{"formula": "a single Mo adatom on Cu(100) with Ag in a quarter of its top layer", "xc": "PBEsol", "remark": "not checked against measurements; the adatom is metastable, as it's lower once it enters or rearranges the surface; the added element's arrangement is assumed", "lowest-barrier direction's hop activation energy [eV]": 0.544, "E_exch, barrier for swapping with a top-layer atom [eV]": 0.442}